Computed values

Compound & Space group & Case & Theory & Volume [Å³ per atom] \\
\hline
BaYSb & I4/mmm & - & PET-MAD-S 1.6 (machine-learned potential) & 36 \\
K2NiPbO4 & P2/m & spins alternating (010) planes & PBEsol & 14 \\